Calculated properties

Formula; Space group; Theory; Absolute difference between majority- and minority-spin VBM energies [eV]; Conduction band edge splitting ΔEc between spin channels [eV]
Pr2MgIrO6; P2_1/c; DFT (r2SCAN); 0.12; 2.68
Rb2MnFeH6; P-3m1; DFT (r2SCAN); 0.20; 0.05